Computed values

- BN (Cmc21), Si substituting for N, under +1% of biaxial strain in the (11-20) plane, 1 in 16: WC (remark: doubtful: it includes the strain energy of another functional's geometry) substitution energy 11.05 eV
- Ti2TaWCo8 (P3m1): vdW-DF-C09 net spin moment 0.29 μB/atom
- VSc2N3 (P-3m1), titanium substitutional on vanadium (Ti(V)), substitution level 1/4: optB88-vdW (remark: doubtful: it includes the strain energy of another functional's geometry) substitution energy -1.50 eV
- TiWN (P3m1), (11-20) surface, 6.0 Å film: LDA (remark: doubtful: it includes the strain energy of another functional's geometry) γ_surf 3.27 J/m2
- PtHfS2Se2 (Pm): rev-vdW-DF2 ΔEf -0.92 eV atom⁻¹
- TiSi, thin (100)-oriented layer, ca. 10 Å thick, outermost silicon exchanged for carbon: GGA-PBE average distance from each atom to its closest neighbor 2.222 angstrom, thickness excluding van der Waals radii 8.026 angstrom, nearest-neighbour distance from a substitution site to the rest of the slab 1.965 angstrom
- WTeS (Cm): rev-vdW-DF2 V/N 22.1 Å³ per atom
- (001) beta-Ag2Te surface, 11.4 Å thick layer: GGA-PBEsol average distance from each atom to its closest neighbor 2.753 angstrom, vertical distance between the film's topmost and bottommost nuclei 9.266 angstrom, separation of the closest pair of atoms 2.697 angstrom